compound	symmetry	system	functional	result	experiment
Ba2YO4	I4/mmm	-	DFT-r2SCAN	net spin moment 0.14 μB/atom	-
Co2VO4	Pmn2_1	-	r²SCAN+U	maximum magnetic moment on an individual atom 2.55 Bohr magnetons; volume magnetization μ_0M 0.63 T; min(E_non-FM) − E_FM -19 meV per magnetic atom	Co2VO4 (spinel, Fd-3m): saturation moment per atom = 0.03 μB (4 K)
Ti3Nb2Sb	C2/m	-	DFT-r2SCAN	ρ_calc 6.99 g/cm3; energy above the convex hull of competing phases 103 meV per atom; cohesive energy (E_coh) 5.10 eV/atom; DOS at the Fermi level 0.98 per eV per atom	-
Cu6B12O25	C2	(2 0 -1) surface plane	DFT-r2SCAN	E_surf 0.95 J/m²	-
MnInF5	Pbam	-	r²SCAN+U	theoretical band gap 0.96 eV	-
SrMnGeO5	P212121	-	r²SCAN+U	cell volume per atom 13.6 Å³ per atom	-
HfTiMn4	R3m	(01-15) surface plane	DFT-r2SCAN	E_surf 2.21 J/m²	-
NaSnSe	P-3m1	-	a learned potential, on a structure that the potential relaxed and DFT didn't	mean atomic volume of the structure optimised with a machine-learned potential and not with DFT 30.95 Å³ per atom; MLIP formation energy (MLIP-relaxed structure, no DFT relaxation) -0.733 eV/atom; machine-learned force field energy above the hull of competing phases (MLFF-optimised geometry, not optimised by DFT) 90 meV per atom	-